Computed values

Compound	Space group	System	Theory	Remark	Result
SbGaSO₆	#149	-	HSE	-	calculated direct gap Eg,dir 2.733 eV
BaGaAlSe₄	#125	-1.5% (001) biaxial strain	HSE	-	calculated direct gap Eg,dir 3.129 eV; elastic strain energy 2.398 meV/atom; half-trace of the in-plane stress tensor (compression negative) -0.898 GPa
La₆GaFeO₂	#225	-	GGA-PBEsol	not the ground state	ρ 6.881 g cm⁻³; average nearest-neighbor distance ⟨dNN⟩ 2.667 Å; unit cell dimension a 9.853 Å; average distance between Ga and its 12 nearest neighbours 3.484 Å; average distance between Fe and its 12 nearest neighbours 3.484 Å
InGaP₂	#156	-	PET-OMAD-S (machine-learned potential)	-	atomic volume 22.8 A^3/atom